Simulation summary

Task: estimate the B1WC result for tetragonal ordered AlP0.8Sb0.2 (I-4) (-3% biaxial strain in the (001) plane).
Answer: calculated band gap 1.87 eV

Q: What does DD-RSH-CAM give for monoclinic MgCdZn2Te2S2 (Cm)?
A: The calculated band gap is 2.51 eV.

Q: What does DD-RSH-CAM give for PdZnF6 (R-3)?
A: The calculated band gap is 6.65 eV.

Q: What does r2SCAN+D3(BJ) give for rhombohedral SrMgZn2 (R3m)?
A: The calculated band gap is 0.00 eV.